First-principles data

compound & space group & system & functional & result \\
\hline
BeHg$_{3}$Se$_{4}$ & I$\bar{4}$2m, no. 121 & interstitial Co & r²SCAN+rVV10 & change in total cell magnetisation on addition of one cobalt atom 2.87 μB \\
Ca$_{7}$F$_{16}$Pd & R$\bar{3}$m, no. 166 & (0001) facet & r²SCAN & γ$_{surf}$ 0.4 J/m^2 \\